DFT results

We ran r2SCAN on GaPtSi₂ (R3̄m, #166) and found that its density is 7.20 g/cm^3, its energy above the convex hull of competing phases is 117 meV atom⁻¹, its cohesive energy E_c is 4.77 eV per atom and its density of states at the Fermi level is 0.26 per eV per atom.
When Ba₃Bi₃NbO (Pnma, #62) is calculated with r2SCANh, the theoretical energy band gap is 1.2 eV.
When CoSb2Te5 (P1) is calculated with r2SCAN+rVV10, the volume is 30 Å³/atom.
We ran HSE06 on Cl₆Gd₂KO₅SrY₃ (Cm, #8) and found that its theoretical E_g^dir is 0.94 eV, its density is 3.86 g/cm^3 and its energy above the convex hull of competing phases is 72 meV atom⁻¹.
We ran r2SCAN+rVV10 on the (102) surface of Cd4TeSeS2 (I-42m) and found that its ionization potential is 5.9 eV.
When CoAgGe (P21/m) is calculated with r2SCAN, the volume is 15 Å³/atom.
When O₅Sr₃Zr (P2₁, #4) is calculated with r2SCAN, the theoretical energy band gap is 3.6 eV.
When NbTe₅ (Cmcm, #63) is calculated with r2SCAN+rVV10, the density is 6.27 g/cm^3, the energy above the convex hull of competing phases is 62 meV atom⁻¹, the cohesive energy E_c is 3.47 eV per atom and the density of states at the Fermi level is 0.40 per eV per atom.
We ran r2SCAN+rVV10 on HgKSn (C2/m, #12) and found that its density is 6.62 g/cm^3, its energy above the convex hull of competing phases is 53 meV atom⁻¹, its cohesive energy E_c is 1.98 eV per atom and its density of states at the Fermi level is 0.53 per eV per atom.
When O₆Ta₂Ti (P4₂/mnm, #136) is calculated with r2SCAN+U+rVV10, the magnetization M is 0.0 μB per atom.
When the (130) surface plane of N₇Zr₆ (Cmcm, #63) is calculated with r2SCAN, the surface energy γ is 1.6 J m-2.
When Cu₂O₃Sr (I4₁/amd, #141) is calculated with r2SCAN+U, the volume is 13 Å³/atom.